Simulation summary

At the binary-encounter-Bethe (BEB) theory on Hartree-Fock orbitals with an ωB97M-V threshold level, gaseous AlMe(OtBu) (name: (tert-butoxo)(methyl)aluminium) (remark: not checked against measurements) shows a total electron-impact ionization cross section at 8 eV of 0.245 Å², a total electron-impact ionization cross section at 10 eV of 0.684 Å², a total electron-impact ionization cross section at 12 eV of 1.12 Å², a total electron-impact ionization cross section at 15 eV of 2.54 Å², a total electron-impact ionization cross section at 20 eV of 6.51 Å² and a total electron-impact ionization cross section at 30 eV of 12.3 Å².
According to r2SCAN+rVV10//rev-vdW-DF2, the reaction Ru(CH3C(O)CC(CH3)O)(acac)(CO)2* → Ru(acac)(CO)2* + CH3C(O)CC(CH3)O* on Ru/Si-terminated CsCl-type RuSi(110) (acac: acetylacetonate) (remark: this method puts whole depositions too far uphill) has a reaction energy (each species adsorbed separately) of -0.92 eV.
According to r2SCAN + spin-orbit coupling, CsCl-type LaAg [Pm3̄m, #221] (r2SCAN structure) (remark: the lattice has imaginary phonons at 295 K in one or more functionals) has a ballistic conductance per area (across the (001) plane) of 0.572 ×10¹⁵ S/m², a ballistic conductance per area (across the (110) plane) of 0.615 ×10¹⁵ S/m² and a ballistic conductance per area (across the (111) plane) of 0.644 ×10¹⁵ S/m².
According to DFT (PBEsol), F on an interstitial site at the 1/2⟨111⟩ dislocation of screw character in tungsten (W) [Im3̄m, #229] (Burgers vector 1/2⟨111⟩, line along ⟨111⟩, one defect per 8.2 Å of line) (remark: the same calculation in r2SCAN missed its lab check) has a binding energy to the dislocation (positive if they attract) of 1.57 eV.
At the r2SCAN+rVV10 level, a Si atom (in Cl3Si; bonded to 3 Cl, and to Ti of the surface) of reacted SiCl4 (split into Cl3Si (on Ti) and Cl (on Ti)) on bare (100) face of TiN (coverage 0.86 per nm²) (remark: other products may be lower) shows a shortest bond length Si-Cl of 2.06 Å, a longest bond length Si-Cl of 2.22 Å, a bond length Si-Ti (to the surface) of 2.63 Å and a height above the adsorbate-free surface's top heavy atom of 2.4 Å.
According to RPBE//rev-vdW-DF2, Co(acac)2 adsorbed on Si-terminated CoSi2(111) precovered with 4.0 Si per nm² (1.49 nm² cell, acac: acetylacetonate) (remark: the same calculation in rev-vdW-DF2 missed its lab check on clean surfaces; it binds differently on the clean surface) has a change in adsorption energy from the clean surface (positive if weaker) of -0.60 eV.
At the HSE06 hybrid DFT level, H adatom adjacent to a vacant Mo site in suspended monolayer 2H-MoTe₂ (remark: the same atoms are lower as another defect; the spin is unsure; such sites, shapes and spins missed their lab check) shows a net spin moment (charge +1) of 2 μB and a net spin moment (charge 0) of 3 μB.
At the RPBE//rev-vdW-DF2 level, the surface reaction RuO₄_ads → RuO₃_ads + O_ads on Ru(0001) with 9.8 × 10¹⁴ cm⁻² of preadsorbed O (1.02 nm² cell) (remark: the saddle has no imaginary mode on a rigid slab; the layer rearranges into a higher form than its reference, and a lower one may exist) shows an activation barrier from the adsorbed reactant of 0.35 eV, a reverse activation barrier from the separately adsorbed products of 1.18 eV and an energy of the transition state relative to the gas-phase reactant of -0.19 eV.
According to r2SCAN+rVV10, a surface Si atom (bonded to 4 Ni and Si, and to F of the adsorbate; 0.1 Å above the adsorbate-free surface's top heavy atom; one of 3 alike) beside reacted ClF3 (split into Cl (on Si) and 3 × F (on Si)) on bare NiSi(010), in the setting Pnma, whose b is the shortest axis (coverage 0.89 per nm²) (remark: the thin slab distorts; the surface is metastable, as it has a lower form; other products may be lower) has a shortest bond length Si-Ni of 2.26 Å, a longest bond length Si-Ni of 2.43 Å, a bond length Si-Si of 2.48 Å and a bond length Si-F (to the adsorbate) of 1.60 Å.
According to r2SCAN+rVV10, the band of the C-H stretch of CH2 bonded to C and N (the higher in wavenumber of 2 such; 2 modes per cell) at the reacting site after the step N-H* + Hf(NEtMe)4 → N-Hf(NEtMe)3* + HNEtMe on β-Si₃N₄(0001) functionalized with NH₂ at 6.0/nm² and NH at 6.0/nm² (1.5 nm² cell) (remark: the product may have lower forms) has a mean length of the stretching bonds of 1.094 Å and a Cartesian force constant between the bond's two atoms (along the bond) of 28.7 eV/Å².
At the B3LYP-D4/C-PCM level, aqueous-phase scission of the gallium–phosphorus bond in Ga(OH)₂(H₂O)-PH₂ (a molecular model for GaP) by HF (1 further explicit water, etchant at 1 mol/L, a path on which the metal first binds the new group) (remark: this method missed its lab check; the metal has fewer neighbors than in many solids, so may react far more easily than its film; the metal may hold too few waters; ωB97M-V's barriers on metals are below measured ones) shows a Gibbs energy rise at 25 °C (between the two points that set ωB97M-V's barrier) of 60.4 kJ/mol.
At the scalar-relativistic r2SCAN level, an isolated neutral Sn–Ba atom pair (lowest electronic state found, spin-unrestricted) shows an expectation value of S² (0.8 Å apart) of 6.01, an expectation value of S² (0.9 Å apart) of 6.01, an expectation value of S² (1 Å apart) of 0.00, an expectation value of S² (1.1 Å apart) of 0.00, an expectation value of S² (1.2 Å apart) of 0.00 and an expectation value of S² (1.3 Å apart) of 0.00.
At the HSE06 on r2SCAN geometries level, an O atom (bonded to 3 In and 1 Ga; 2.50 Å from the defect) at an O vacancy holding two H (charge 0; as two H on metals; the missing O was bonded to 3 In; nearest metals In at 2.0 Å, In at 2.2 Å, In at 2.3 Å, Ga at 3.0 Å and Zn at 3.1 Å) in amorphous In-Ga-Zn oxide (In:Ga:Zn = 4:2:3) (remark: such values missed their lab check; a learned potential made the glass) shows a quadrupole coupling C_Q of ¹⁷O of -3.02 MHz.
At the HSE06-D3//r2SCAN+rVV10 level, Zr(NMe2)4 adsorbed on bare Ge(100), with buckled dimers (p(2×2)) (coverage 0.78 per nm², intact) (remark: the same calculation in r2SCAN+rVV10 missed its lab check) shows an adsorption energy (negative if bound) of -3.06 eV.
At the DFT (PBEsol) level, vacancy-compensated Mn-doped ZrO₂ (monoclinic, P21/c) with 9.38% Mn on cation sites and 4.69% vacancies on O sites (stress-free, one quasi-random Zr29Mn3O61 cell) (remark: not checked against measurements; a more distorted form of the stress-free polar phase is lower) shows an energy relative to the polar Pca21 phase of -40.5 meV per formula unit.
According to r2SCAN+rVV10//rev-vdW-DF2, loss of one H atom from adsorbed SiH₂OH to the surface, forming SiHOH* and H*, on Si-terminated Mo₅Si₃(110) (remark: not checked against measurements) has a reaction energy (each species adsorbed separately) of 0.00 eV.
According to r2SCAN meta-GGA, rhodium (Rh) [Fm3̄m, #225] (in shear on (111) along [1-10], other stresses relaxed) has a volume change (at 17.5% shear strain) of 1.5 %.
At the ωB97M(2)//PBE0-D3(BJ) level, the gas-phase reaction Ru(CO)4(thf) → Ru(CO)3(thf) + CO (thf: tetrahydrofuran) (remark: this method missed its lab check) shows a bond dissociation enthalpy at 298 K of 107.5 kJ/mol.
According to RPBE//rev-vdW-DF2, C₂H₆* → 2 CH₃* on the Si-terminated TiSi(210) surface (b < c < a) has an energy of the transition state relative to the gas-phase reactant of 2.97 eV.
According to HSE06-D3(BJ)//r2SCAN+rVV10, the reaction [C6H5S]* + Mo(CO)6 → [C6H5S]Mo(CO)5* + CO at a full inhibitor layer of benzenethiol (bound by PhSH + OH* → C6H5S* + H2O; 2.7 per nm²) on amorphous Al2O3 with 7.2 OH per nm² (1.11 nm² cell) (remark: not checked against measurements; one patch of a glass that a learned potential made; the slab has a lower form) has a reaction energy (from the separated reactants to the adsorbed products) of -0.35 eV and a reaction energy (from the separated reactants to the separated products) of -0.16 eV.
According to rev-vdW-DF2, TiBr₄* dissociation to TiBr₃* + Br* on the (110) face of the γ phase of TiAl, Al-terminated has a Ti-Br distance in the transition state (breaking bond) of 4.35 Å, a magnitude of the transition state's imaginary frequency (rigid slab) of 23 cm-1, a net Bader charge on the adsorbate in the transition state of -1.65 e and a zero-point correction to the forward barrier of -0.01 eV.
According to transition-state theory on optB88-vdW//r2SCAN+rVV10, the reaction Ru(tmm)(CO)3 → Ru(tmm)(CO)2* + CO* (Ru(tmm)(CO)3 = tricarbonyl(trimethylenemethane)ruthenium) at a full inhibitor layer of (dimethylamino)trimethylsilane (bound by SiMe3(NMe2) → SiC5H14N* + ½ H2; 2.0 per nm²), less one molecule per cell, on clean cobalt (0001) surface (1.47 nm² cell, gas at 10 Pa) (remark: not checked against measurements; from a constrained structure, not a true saddle; the product can fall back, so it assumes a further step that takes 1 s; with estimated vibrations) has a log10 of the net rate per site in s⁻¹, ignoring competing reactions (150 °C) of 2.1, a log10 of the net rate per site in s⁻¹, ignoring competing reactions (250 °C) of 1.4 and a log10 of the net rate per site in s⁻¹, ignoring competing reactions (350 °C) of 1.0.
According to transition-state theory on HSE06-D3(BJ)//r2SCAN+rVV10, bis(cyclopentadienyl)dimethylhafnium adsorbed on a full inhibitor layer of bis(dimethylamino)dimethylsilane (bound by SiMe2(NMe2)2 + H* → SiC4H12N* + C2H7N; 2.1 per nm²), less one molecule per cell, on amorphous SiO₂ surface bearing 4.1 OH groups per nm² (1.45 nm² cell, gas at 10 Pa) (remark: not checked against measurements; one patch of a glass that a learned potential made; the reference layer relaxed to a lower form; the slab has a lower form; with estimated vibrations) has a log10 of the equilibrium fractional coverage by the intact molecule, ignoring reactions (250 °C) of -5.8.
According to r2SCAN-D4//ωB97X-D3(BJ), the gas-phase dissociative ionization e⁻ + Si(O)HMe → Si(O)Me + H⁺ + 2 e⁻ (remark: not checked against measurements) has a thermochemical threshold energy at 0 K of 17.00 eV.